Computed values

formula  symmetry  functional  crystal density [g/cm^3]  decomposition energy (negative if stable) [meV per atom]  cohesive energy per atom [eV atom⁻¹]
Ba3PCl3  Pm-3m  r²SCAN  3.48  42  4.26
Ba5SrC12O12N12  R32  r2SCAN+rVV10  3.81  -5  6.11